First-principles data

| Compound | Symmetry | Functional | Mean interband ε2 from 800 to 2500 nm |
|---|---|---|---|
| YPt2Al | Pnma | DFT (r2SCAN) | 30 |
| SnIr2Sb | Pmc21, orthorhombic | DFT (r2SCAN) | 26 |
| VPa3Ba4O12 | Im-3m, cubic | DFT (r2SCAN) | 0.25 |
| BiInCoLa2 | P4/mmm, tetragonal | r2SCAN+rVV10 | 20 |
| Ba2Pd6GeBi | C2/m | DFT (r2SCAN) | 24 |
| PtCaSb | Pnma, orthorhombic | DFT (r2SCAN) | 18 |
| strontium monogermanide | Cmcm, orthorhombic | DFT (r2SCAN) | 6.7 |
| SnMn2Ti2 | Cmmm, orthorhombic | DFT (r2SCAN) | 37 |